Task: estimate the DFT-r2SCAN result for Cl2FHSr2 (No. 129).
Answer: atomic volume 19.7 Å3/atom

Q: What does DFT-HSE06 give for ordered MgTe0.5Se0.5 (No. 160)?
A: The theoretical band gap is 2.61 eV.